Simulation summary

Task: estimate the r²SCAN result for an interstitial N atom adjacent to an interstitial H atom in 4H-carborundum (4H polytype, charge +1, Cs symmetry, local vibrational mode: the 5th highest of 5, in a phonon gap) (remark: its lab check passed, but had no case like this).
Answer: harm. freq. 653 cm^-1, harmonic wavenumber after ¹⁴N → ¹⁵N isotopic substitution at the defect N atom 651 cm^-1 and harmonic LVM frequency ω with ¹³C instead of ¹²C at one C neighbor 1.09 Å from the defect H atom 645 cm^-1

Task: estimate the rev-vdW-DF2 result for the band of the Si-H stretch of SiH bonded to Ge and two Si (one mode per cell) at the reacting site after the step SiH2* → SiH* + H* (bridging neighbouring atoms of two dimers in one row (Si and Ge)) on otherwise unpassivated Si(001)-2×1 surface (A_cell = 2.4 nm²) (remark: the product may have lower forms).
Answer: harm. freq. 1990 cm^-1

Q: What does HSE06 at r2SCAN's lattice give for interstitial F next to interstitial H in bixbyite In2O3 in Ia-3 (charge 0, C1 symmetry, local vibrational mode: the highest of 6, mainly a stretch of O-H)?
A: The harm. freq. is 3543 cm^-1.

Q: What does r2SCAN+rVV10 give for the band of the symmetric C-H stretch of CH3 bonded to Si (3 modes per cell) at the reacting site after the step C-H* + SiMe3(NMe2) → C-SiMe3* + HNMe2 on diamond C(111):H surface (one H per top-layer C) (A_cell = 0.9 nm²) (remark: the product may have lower forms)?
A: The harmonic freq. (intensity-weighted avg.) is 3003 cm^-1, the anharmonic vibrational frequency in the Morse approximation is 2873 cm^-1 and the harmonic wavenumber ν̃ of the deuterated analogue (D instead of H) is 2158 cm^-1.

Task: estimate the GGA-PBEsol result for the band of the rock of CH3 bonded to Si (mixed with the rock of CH3 bonded to Al and Si; the 2nd highest in wavenumber of 3 such; 2 modes per cell) at the reacting site after the step SiMe3(NMe2) → SiMe3* + NMe2* on bare AlN(10-10) (0.9 nm² cell) (remark: the product may have lower forms).
Answer: harmonic freq. (intensity-weighted avg.) 800 cm^-1

Task: estimate the r²SCAN result for an interstitial H atom adjacent to B incorporated on the Mg sublattice in B1 magnesium monoxide (charge +2, Cs symmetry, local vibrational mode: the 6th highest of 7) (remark: its lab check passed, but had no case like this).
Answer: harm. freq. 760 cm^-1 and harmonic local-mode frequency with boron-10 substituted for the defect's boron-11 atom 782 cm^-1

Q: What does r2SCAN+rVV10 give for the band of the antisymmetric Si-O stretch of O bonded to two Si (the 3rd highest in wavenumber of 3 such; one mode per cell) on amorphous SiO2 with 2.1 OSiMe3 and 2.1 OH per nm² (1.5 nm² cell) (remark: such values missed their lab check in r2SCAN+rVV10; one small patch, and a learned potential made the glass)?
A: The harm. freq. is 1023 cm^-1 and the harmonic wavenumber ν̃ of the deuterated analogue (D instead of H) is 1021 cm^-1.

Task: estimate the ωB97X-D3(BJ) result for gaseous BiF3⁻ (doublet, anion of: bismuth trifluoride).
Answer: harmonic frequency ω_1 (of 6 modes, lowest first) 50 cm^-1, harmonic frequency ω_2 (of 6 modes, lowest first) 60 cm^-1, harmonic frequency ω_3 (of 6 modes, lowest first) 84 cm^-1, harmonic frequency ω_4 (of 6 modes, lowest first) 383 cm^-1, harmonic frequency ω_5 (of 6 modes, lowest first) 389 cm^-1 and harmonic frequency ω_6 (of 6 modes, lowest first) 436 cm^-1

Task: estimate the ωB97X-D3(BJ) result for gaseous FeO2⁺ (quartet, rearranged, cation of: iron dioxide) (remark: lacks the spin-orbit correction).
Answer: harmonic frequency ω_1 (of 3 modes, lowest first) 360 cm^-1, harmonic frequency ω_2 (of 3 modes, lowest first) 502 cm^-1 and harmonic frequency ω_3 (of 3 modes, lowest first) 1270 cm^-1

Q: What does PBEsol at r2SCAN's lattice give for Si incorporated on the Hf sublattice adjacent to Al incorporated on the Hf sublattice in polar orthorhombic hafnium(IV) oxide in Pca21, no. 29 (charge -3, C1 symmetry, local vibrational mode: the 2nd highest of 2) (remark: its lab check passed, but had no case like this; may lie within the host's longitudinal optical band)?
A: The harm. freq. is 769 cm^-1.

Q: What does r2SCAN+rVV10 give for a loss peak (mostly the O-H stretch of OH bonded to two Al; the lower in wavenumber of 2 such) in the infrared difference spectrum (after less before, reacting groups only, field normal to the surface, 20 cm-1 line width) of the step O-H* + O-HfCl3* → (O)2HfCl2* + HCl (earlier: HfCl4 binds at O-H and loses Cl as HCl) on hydroxyl-covered (0001) face of alpha-Al2O3 with 15.3 bridged OH groups/nm² (A_cell = 1.4 nm²) (remark: such values missed their lab check in r2SCAN+rVV10; the product may have lower forms)?
A: The harm. freq. is 3793 cm^-1.

Task: estimate the RPBE at r2SCAN's lattice result for a N self-interstitial adjacent to Al incorporated on the Ga sublattice in hexagonal gallium mononitride (charge -1, C1 symmetry, local vibrational mode: the highest of 8).
Answer: harm. freq. 1056 cm^-1